Computed values

Formula	Symmetry	System	Theory	Remark	Result	lab value
tetragonal InAl2N3	I-4m2, no. 119	-3% biaxial strain in the (001) plane	optB88-vdW	doubtful	direction-averaged hole mass mh (harmonic mean) 0.528 m0	-
wurtzite AlN	-	+0.5% biaxial strain in the (10-10) plane	DFT (PBEsol)	-	direction-averaged hole mass mh (harmonic mean) 0.648 m0; modulus of rigidity (Hill average) 119.3 GPa; VRH-averaged elastic modulus E 297.7 GPa; energy relative to the unstrained structure 0.621 meV atom⁻¹; ⟨σ∥⟩ (tension positive) 1.966 GPa	unstrained AlN (P63mc): shear modulus 128 GPa (isotropic average); unstrained AlN (hexagonal, P63mc): Young's modulus 350 GPa (ceramic)
B3 ZnO	-	+2.4% uniaxial strain along [110]	r2SCAN meta-GGA	-	direction-averaged hole mass mh (harmonic mean) 0.495 m0; energy relative to the unstrained structure 2.304 meV atom⁻¹; σ (uniaxial, tension positive) 2.686 GPa	unstrained ZnO (P63mc): hole mass 0.59 m_e (overall value)
rutile SnO2	-	at 1.5 GPa	DFT (PBE)	-	direction-averaged hole mass mh (harmonic mean) 1.427 m0	-
hexagonal Li3P	P63/mmc, no. 194	+1% biaxial strain in the (11-20) plane	DFT (PBE)	-	direction-averaged hole mass mh (harmonic mean) 0.618 m0	-
rock-salt MgS	-	-	PBEsol+D3	-	direction-averaged hole mass mh (harmonic mean) 0.485 m0	-
ZnGeN2	R-3m	-	DFT (PBEsol)	-	direction-averaged hole mass mh (harmonic mean) 0.621 m0; modulus of rigidity (Hill average) 101.7 GPa; VRH-averaged elastic modulus E 263.7 GPa; c11 446.2 GPa; c12 127.7 GPa	-
tetragonal SnSiO4	I-4, no. 82	-	RPBE	doubtful	direction-averaged hole mass mh (harmonic mean) 4.763 m0	-
beta-cristobalite SiO2	I-42d, no. 122	-	PBEsol+D3	doubtful: it relaxed to a cell whose proportions differ from the given one's by over 8%	direction-averaged hole mass mh (harmonic mean) 5.046 m0	-
LuScP2O8	I-4m2	-	DFT (PBE)	-	direction-averaged hole mass mh (harmonic mean) 2.889 m0; modulus of rigidity (Hill average) 70.54 GPa; VRH-averaged elastic modulus E 181.8 GPa; Γ-point frequency of the computational cell's topmost phonon branch 1058 cm-1; Hill-averaged Poisson ratio 0.288; polycrystalline longitudinal elastic wave velocity vl 6.903 km s⁻¹	-
zinc-blende ZnS	F-43m	at 3 GPa	GLLB-SC	-	direction-averaged hole mass mh (harmonic mean) 0.404 m0	ZnS (zincblende, F-43m) at ambient pressure: hole mass 0.59 m_e (300 K)
c-BN	-	-1% biaxial strain in the (001) plane	GLLB-SC	-	direction-averaged hole mass mh (harmonic mean) 0.370 m0	-
Cd4Te3S	Cm	-	PBE+D3	-	direction-averaged hole mass mh (harmonic mean) 0.182 m0	-
zinc-blende InP	F-43m	-2.25% uniaxial strain along [001]	revPBE	-	direction-averaged hole mass mh (harmonic mean) 0.079 m0; energy relative to the unstrained structure 2.268 meV atom⁻¹; σ (uniaxial, tension positive) -1.154 GPa	unstrained InP (F-43m): hole mass 0.6 m_e (300 K)
tetragonal Ga2AlP3	I-4m2, no. 119	-	MS2	-	direction-averaged hole mass mh (harmonic mean) 0.284 m0	-
MoSeTe	R3m	-	DFT-LDA	-	direction-averaged hole mass mh (harmonic mean) 1.034 m0	-
cuprite (Cu2O)	-	-1.5% biaxial strain in the (001) plane	WC	-	direction-averaged hole mass mh (harmonic mean) 0.375 m0; energy relative to the unstrained structure 0.953 meV atom⁻¹; ⟨σ∥⟩ (tension positive) -0.612 GPa	unstrained Cu2O (Pn-3m): hole mass 0.61 m_e
ceria (CeO2)	Fm-3m	+1% uniaxial strain along [111]	LAK	doubtful	direction-averaged hole mass mh (harmonic mean) 1.506 m0	-
fluorite CdF2	Fm-3m, no. 225	-	DFT (PBE)	-	direction-averaged hole mass mh (harmonic mean) 2.765 m0	-
cubic Cu4IBr3	P-43m, no. 215	-	GFN1-xTB (tight binding)	-	direction-averaged hole mass mh (harmonic mean) 1.649 m0; modulus of rigidity (Hill average) 13.24 GPa; VRH-averaged elastic modulus E 36.55 GPa; Γ-point frequency of the computational cell's topmost phonon branch 190.2 cm-1; ΔE_mix vs. F-43m CuBr and F-43m CuI 3.043 meV atom⁻¹; Hill-averaged Poisson ratio 0.380	-
3R-CuInO2	-	-	TPSS	doubtful	direction-averaged hole mass mh (harmonic mean) 3.384 m0	-
trigonal B8P7N	P3m1, no. 156	-	mBJ	-	direction-averaged hole mass mh (harmonic mean) 0.399 m0	-
cubic MgO	Fm-3m, no. 225	at 3 GPa	DFT (PBE)	-	direction-averaged hole mass mh (harmonic mean) 0.856 m0; modulus of rigidity (Hill average) 127.6 GPa; VRH-averaged elastic modulus E 304.5 GPa; c11 303.3 GPa; c12 96.11 GPa	MgO (Fm-3m) at ambient pressure: C11 291 GPa (single crystal); MgO (cubic, Fm-3m) at ambient pressure: Young's modulus 300 GPa (polycrystal, 293 K), C12 93 GPa; MgO (periclase, Fm-3m) at ambient pressure: shear modulus 130.3 GPa (298 K)
cubic Ba4Se3O	Pm-3m, no. 221	-	DFT (PBE)	-	direction-averaged hole mass mh (harmonic mean) 1.274 m0; modulus of rigidity (Hill average) 23.30 GPa; VRH-averaged elastic modulus E 58.33 GPa; Γ-point frequency of the computational cell's topmost phonon branch 135.1 cm-1; Hill-averaged Poisson ratio 0.252; polycrystalline longitudinal elastic wave velocity vl 3.780 km s⁻¹	-
rhombohedral Al4PAs3	R3m, no. 160	-	DFT (PBEsol)	-	direction-averaged hole mass mh (harmonic mean) 0.272 m0	-
GaAl2SbAs2	I-4m2	-	PW91	-	direction-averaged hole mass mh (harmonic mean) 0.152 m0	-
tetragonal InGaAl2N4	P-42m, no. 111	-	DFT (PBEsol)	-	direction-averaged hole mass mh (harmonic mean) 0.481 m0; modulus of rigidity (Hill average) 92.76 GPa; VRH-averaged elastic modulus E 237.4 GPa; c11 254.4 GPa; c12 143.2 GPa	-
rock-salt PbSe	Fm-3m	+3.6% uniaxial strain along [001], other dimensions held	r2SCAN meta-GGA	-	direction-averaged hole mass mh (harmonic mean) 0.144 m0; energy relative to the unstrained structure 12.98 meV atom⁻¹; σ (uniaxial, tension positive) 3.657 GPa	unstrained PbSe (halite, Fm-3m): hole mass 0.34 m_e
cubic NaSbF6	Fm-3m, no. 225	+3% uniaxial strain along [111]	r2SCAN meta-GGA	doubtful	direction-averaged hole mass mh (harmonic mean) 4.844 m0; σ (uniaxial, tension positive) 0.404 GPa	-
matlockite-type CaFCl	-	+1.5% biaxial strain in the (001) plane	DFT-LDA	doubtful	direction-averaged hole mass mh (harmonic mean) 1.468 m0	-
orthorhombic InGaAlP3	Imm2, no. 44	-	DFT (PBE)	-	direction-averaged hole mass mh (harmonic mean) 0.226 m0	-
zinc-blende SiC	-	-3.6% biaxial strain in the (001) plane	PBEsol+D3(BJ)	-	direction-averaged hole mass mh (harmonic mean) 0.533 m0	unstrained SiC (3C, F-43m): hole mass 0.45 m_e